Within HSEsol, Ca8SnGeP2 (I4/mmm) is found to have a D(E) averaged from about 0.4 eV below to about 0.4 eV above EF of 0.328 states/eV per atom. ZrNbN₂ (No. 174) was studied in DFT-r2SCAN, where its D(E) averaged from about 0.4 eV below to about 0.4 eV above EF equals 0.409 states/eV per atom. In₆N₂P₂SbAs (No. 1) was studied in DFT-r2SCAN, where its D(E) averaged from about 0.4 eV below to about 0.4 eV above EF equals 0.057 states/eV per atom and its formation energy referenced to the Cm phases of In₃NPAs and In₃NPSb equals 5.351 meV per atom. Within BLYP, YNi₂SiP (No. 42) is found to have a D(E) averaged from about 0.4 eV below to about 0.4 eV above EF of 0.520 states/eV per atom. Within optPBE-vdW, ZrTiNb4Mo6 (C2/m) is found to have a D(E) averaged from about 0.4 eV below to about 0.4 eV above EF of 1.026 states/eV per atom. Within GAM, FeRh₂Pb (No. 139) is found to have a D(E) averaged from about 0.4 eV below to about 0.4 eV above EF of 0.844 states/eV per atom, a DOS spin polarization near EF of -63.88 % and a largest on-site spin moment of 3.284 Bohr magnetons. NbVAu₂ (No. 123) was studied in HISS, where its D(E) averaged from about 0.4 eV below to about 0.4 eV above EF equals 0.558 states/eV per atom, its maximum zone-centre vibrational frequency of the computational cell equals 225.2 1/cm and its formation energy referenced to the P4/mmm phases of NbAu and VAu equals -0.122 meV per atom. Within r²SCAN+D3(BJ)-ATM, Y6Zn3AlGa2 (Immm) is found to have a D(E) averaged from about 0.4 eV below to about 0.4 eV above EF of 0.558 states/eV per atom. ordered Ta₀.₅Nb₀.₅V₅ (No. 12) was studied in r²SCAN+D3(BJ), where its D(E) averaged from about 0.4 eV below to about 0.4 eV above EF equals 1.488 states/eV per atom and its formation energy referenced to the P-3m1 phases of NbV₅ and TaV₅ equals -0.869 meV per atom. Within DFT-HSE06, Ti3Ta3Al2C4 (P3m1) is found to have a D(E) averaged from about 0.4 eV below to about 0.4 eV above EF of 0.246 states/eV per atom. Ta2V2Si4SbP3 (I4mm) was studied in DFT-r2SCAN, where its D(E) averaged from about 0.4 eV below to about 0.4 eV above EF equals 0.242 states/eV per atom, its maximum zone-centre vibrational frequency of the computational cell equals 512.2 1/cm and its formation energy referenced to the P4mm phases of TaVSi₂Sb₂ and TaVSi₂P₂ equals 81.32 meV per atom. Within rev-vdW-DF2, CrRh₂Sn (No. 139) is found to have a D(E) averaged from about 0.4 eV below to about 0.4 eV above EF of 0.584 states/eV per atom and a largest on-site spin moment of 2.748 Bohr magnetons. Y₂NO (No. 12) was studied in BLYP, where its D(E) averaged from about 0.4 eV below to about 0.4 eV above EF equals 0.273 states/eV per atom. PtSSe (No. 156) (external pressure of 2 GPa) was studied in HSE06+D3(BJ), where its D(E) averaged from about 0.4 eV below to about 0.4 eV above EF equals 0.153 states/eV per atom. Within AM05, In₁₀PN (No. 10) (remark: doubtful: the cells may differ in a second way, such as a distortion that only some of them made, so their differences needn't come from the stated change) is found to have a D(E) averaged from about 0.4 eV below to about 0.4 eV above EF of 0.349 states/eV per atom. Within WC, WMoCuAl9 (P312) is found to have a D(E) averaged from about 0.4 eV below to about 0.4 eV above EF of 0.471 states/eV per atom.